Calculated properties

Task: estimate the r2SCAN result for rhombohedral CoIr3Sb4Te4 (No. 146) (biaxial ε∥ = +2.4%, (0001) plane) (remark: without LO-TO splitting).
Answer: highest zone-center phonon 221 cm⁻¹

Q: What does PBEsol give for TiNi4Pt (F-43m) (remark: without LO-TO splitting)?
A: The highest zone-center phonon is 433 cm⁻¹.

Q: What does PET-OMat-S (machine-learned potential) give for HfPt6Ga (P4/mmm) (remark: without LO-TO splitting)?
A: The highest zone-center phonon is 169 cm⁻¹.

Task: estimate the r2SCAN result for rhombohedral Ca3La2 (No. 166) (at 6 GPa) (remark: without LO-TO splitting).
Answer: highest zone-center phonon 198 cm⁻¹

Task: estimate the PBEsol result for orthorhombic In2Al2NP3 (No. 38) (-4.5% equibiaxial strain in (001), other strain components zero) (remark: without LO-TO splitting).
Answer: highest zone-center phonon 655 cm⁻¹

Task: estimate the r2SCAN result for cubic MnGa12 (No. 204) (remark: doubtful; without LO-TO splitting).
Answer: highest zone-center phonon 176 cm⁻¹

Q: What does HSE06 give for rhombohedral Pb4CdSTe4 (No. 160) (+1.2% [11-20]/[1-100] shear strain) (remark: without LO-TO splitting)?
A: The highest zone-center phonon is 192 cm⁻¹.

Task: estimate the r2SCAN result for tetragonal BeMg4Se5 (No. 82) (lattice fixed to that of BeCd4Se5) (remark: without LO-TO splitting).
Answer: highest zone-center phonon 390 cm⁻¹

Task: estimate the PBEsol result for NbRh (P4/mmm) (remark: without LO-TO splitting).
Answer: highest zone-center phonon 221 cm⁻¹

Task: estimate the r2SCAN result for orthorhombic GaAl4N5 (No. 71) (remark: without LO-TO splitting).
Answer: highest zone-center phonon 803 cm⁻¹

Q: What does r2SCAN give for SrCdSn2O6 (R3) (remark: without LO-TO splitting)?
A: The highest zone-center phonon is 747 cm⁻¹.

Task: estimate the MACE-MPA-0 (machine-learned potential) result for tetragonal SrPb3O4 (No. 107) (remark: without LO-TO splitting).
Answer: highest zone-center phonon 440 cm⁻¹

Task: estimate the r2SCAN result for orthorhombic In2BiSbS6 (No. 31) (remark: without LO-TO splitting).
Answer: highest zone-center phonon 323 cm⁻¹

Task: estimate the r2SCAN result for MgCd3Pb2O8 (R-3m) (remark: without LO-TO splitting).
Answer: highest zone-center phonon 598 cm⁻¹

Task: estimate the r2SCAN result for TaSi2C3 (P3m1) (remark: without LO-TO splitting).
Answer: highest zone-center phonon 803 cm⁻¹

Task: estimate the AM05 result for cubic MnRuNiAl (No. 216) (remark: without LO-TO splitting).
Answer: highest zone-center phonon 335 cm⁻¹